Computed values

Calculations on the wet-chemical oxidation of the silicon–germanium bond in Si(OH)₃–Ge(SiH₃)₃ (SiGe cluster model) by aqueous peracetic acid (3 extra explicit H2O, [etchant] = 1 M, multistep oxidation pathway) with LC-ωPBE-D3(BJ)/SMD//B3LYP-D4 (remark: this method missed its lab check; ωB97M-V's barriers for Ge and SiGe are far above those from measured etch rates) yield an overall free-energy barrier ΔG‡ (25 °C, largest climb from the reactants or any earlier minimum) of 89.4 kJ/mol and a common logarithm of the transition-state theory (TST) rate per bond per second in 1 molar etchant at 25 °C of -2.9.

Calculations on hydrolytic cleavage of the silicon–oxygen bond of the SiO₂ model compound Si(OH)₂F-OSi(OH)₃ by H2O in an aqueous medium (A-type (associative) path, +1 explicit H2O, neat water) with LC-ωPBE-D3(BJ)/SMD//B3LYP-D4 (remark: this method missed its lab check) yield an overall free-energy barrier ΔG‡ (25 °C, largest climb from the reactants or any earlier minimum) of 76.3 kJ/mol and a log10 of the per-bond transition state theory rate in s⁻¹ at 25 °C in pure H2O of -0.6.

Calculations on the wet-etch step in which aqueous OH⁻ and N(CH₃)₄⁺ together break the Ge-Si bond of the SiGe model GeH(OH)₂-SiH₃ (explicit solvation by 3 extra waters, 1 molar etchant in preassociated form, associative channel) with r2SCAN-D4/SMD//B3LYP-D4 (remark: this method missed its lab check; ωB97M-V's barriers for Ge and SiGe are far above those from measured etch rates) yield an overall free-energy barrier ΔG‡ (25 °C, largest climb from the reactants or any earlier minimum) of 78.2 kJ/mol and a decadic logarithm of the Eyring–Polanyi rate per bond in s⁻¹ at 25 °C with the pre-formed etchant complex at 1 mol dm⁻³ of -0.9.

Calculations on F⁻ attack with NH₄⁺ on the Ge-Ge bond of GeH(GeH₃)₂-GeH₃ in aqueous solution (germanium cluster model) (with 3 additional explicit waters, etchant as a preformed complex at 1 M, direct adduct-free alternative to the lowest pathway located) with r2SCAN-D4/SMD//B3LYP-D4 (remark: this method missed its lab check; a structure keeps a stray imaginary mode; ωB97M-V's barriers for Ge and SiGe are far above those from measured etch rates) yield an overall free-energy barrier ΔG‡ (25 °C, largest climb from the reactants or any earlier minimum) of 156.6 kJ/mol.

Calculations on the aqueous cleavage of the Zn-S bond of Zn(OH)(H2O)2-SH (a cluster model of ZnS) by HF (3 further explicit waters, etchant at 1 mol/L, a path on which the metal first binds the new group) with PBE0-D3(BJ)/SMD//B3LYP-D4 (remark: this method missed its lab check; the metal has fewer neighbors than in many solids, so may react far more easily than its film; the metal may hold too few waters; ωB97M-V's barriers on metals are below measured ones) yield an overall free-energy barrier ΔG‡ (25 °C, largest climb from the reactants or any earlier minimum) of 72.8 kJ/mol and a common logarithm of the transition-state theory (TST) rate per bond per second in 1 molar etchant at 25 °C of 0.0.

With LC-ωPBE-D3(BJ)/SMD//B3LYP-D4, we obtain for the aqueous cleavage of the Ge-Ge bond of Ge(OH)-Ge at a corner of a ten-atom cage cut from germanium and capped with H, as on a (111) face (a cluster model of germanium) by HF (explicit solvation by 3 further H2O, 1 mol dm⁻³ etchant, direct mechanism involving no adduct, as an alternative to the lowest route found) (remark: this method missed its lab check; rough, as a constrained structure stands in for a saddle; ωB97M-V's barriers for Ge and SiGe are far above those from measured etch rates) an overall free-energy barrier ΔG‡ (25 °C, largest climb from the reactants or any earlier minimum) of 159.2 kJ/mol.

Calculations on NH₃-assisted aqueous H₂O₂ oxidation of Si-H in the Si(SiH₃)F₂-H model cluster of silicon (microsolvated by 3 additional waters, 1 M etchant with its components preassociated, oxidation via a stepwise route) with r2SCAN-D4/SMD//B3LYP-D4 (remark: this method missed its lab check) yield a ΔG‡ at 25 °C (maximum rise in G from the reactants or any prior on- or off-path minimum) of 46.3 kJ/mol and a decadic logarithm of the Eyring–Polanyi rate per bond in s⁻¹ at 25 °C with the pre-formed etchant complex at 1 mol dm⁻³ of 4.7.

Calculations on aqueous Si-O scission with the H₃PO₄/H₃O⁺ pair as the etchant (Si(OH)₃-OSiH₃ cluster for SiO₂) (explicit solvation by 3 extra waters, 1 molar etchant in preassociated form, associative channel) with LC-ωPBE-D3(BJ)/SMD//B3LYP-D4 (remark: this method missed its lab check; a lower path may exist) yield an overall free-energy barrier ΔG‡ (25 °C, largest climb from the reactants or any earlier minimum) of 73.0 kJ/mol and a decadic logarithm of the Eyring–Polanyi rate per bond in s⁻¹ at 25 °C with the pre-formed etchant complex at 1 mol dm⁻³ of 0.0.

Calculations on the Si(NH₂)₃-NH₂ + H₃PO₄ reaction in water (Si–N bond breaking, silicon nitride cluster model) (no explicit water beyond the model, etchant concentration 1 mol·L⁻¹, associative mechanism) with LC-ωPBE-D3(BJ)/SMD//B3LYP-D4 (remark: this method missed its lab check; ωB97M-V's Si-N barriers are far below those from measured etch rates) yield an overall free-energy barrier ΔG‡ (25 °C, largest climb from the reactants or any earlier minimum) of 40.2 kJ/mol and a common logarithm of the transition-state theory (TST) rate per bond per second in 1 molar etchant at 25 °C of 5.7.

With DLPNO-CCSD(T)/CBS//B3LYP-D4 plus ωB97M-V/SMD solvation, we obtain for the aqueous oxidation of the In-P bond of In(OH)2(H2O)-PH2 (a cluster model of InP) by H2O2 (no further explicit waters, etchant at 1 mol/L, multistep oxidation) (remark: this method missed its lab check; B3LYP-D4 and ωB97M-V disagree, so the saddle may be misplaced; the metal has fewer neighbors than in many solids, so may react far more easily than its film; the metal may hold too few waters; ωB97M-V's barriers on metals are below measured ones) an overall free-energy barrier ΔG‡ (25 °C, largest climb from the reactants or any earlier minimum) of 114.6 kJ/mol and a common logarithm of the transition-state theory (TST) rate per bond per second in 1 molar etchant at 25 °C of -7.3.

With ωB97M-V/SMD//B3LYP-D4, we obtain for the Si-N cleavage reaction in silicon nitride wet etching by aqueous OH⁻ (model cluster SiF₃-NHSi(NH₂)₃) (3 added explicit waters, c(etchant) = 1 mol/L, associative path instead of the lowest path located) (remark: this method missed its lab check; ωB97M-V's Si-N barriers are far below those from measured etch rates) an overall free-energy barrier ΔG‡ (25 °C, largest climb from the reactants or any earlier minimum) of 66.7 kJ/mol.

Calculations on the oxidation of the Si-Si bond in the SiGe cluster model SiF₃-Si(GeH₃)₃ by aqueous H₂O₂ (3 extra explicit H2O, [etchant] = 1 M, multistep oxidation pathway) with PBE0-D3(BJ)/SMD//B3LYP-D4 (remark: this method missed its lab check) yield an overall free-energy barrier ΔG‡ (25 °C, largest climb from the reactants or any earlier minimum) of 50.5 kJ/mol and a common logarithm of the transition-state theory (TST) rate per bond per second in 1 molar etchant at 25 °C of 3.9.